Calculated properties

crystal & system & functional & remark & binding energy of occupied level 13 counted down from the HOMO, degenerate levels counted once [eV] & binding energy of occupied level 14 counted down from the HOMO, degenerate levels counted once [eV] & binding energy of occupied level 15 counted down from the HOMO, degenerate levels counted once [eV] & binding energy of occupied level 16 counted down from the HOMO, degenerate levels counted once [eV] & binding energy of occupied level 17 counted down from the HOMO, degenerate levels counted once [eV] & binding energy of occupied level 18 counted down from the HOMO, degenerate levels counted once [eV] \\
\hline
gaseous WOF4(OMe2) & name: (dimethyl ether)tetrafluorooxotungsten & G0W0@ωB97X-D3(BJ)//ωB97X-D3(BJ) & not checked against measurements & 17.2 & 17.5 & 17.7 & 17.8 & 17.9 & 18.3 \\